Calculated properties

Crystal  Space group  System  Functional  Remark  Energy of substitution [eV]
Cu$_5$Ni$_5$Sc$_2$  #47  titanium on the scandium site (next to 10 Cu and 8 Ni), site fraction 1/4  r²SCAN+SOC  -  1.47
fluorite-type Al$_2$Au  -  sodium on the aluminum site, site fraction 1/32  r²SCAN+SOC  doubtful  1.39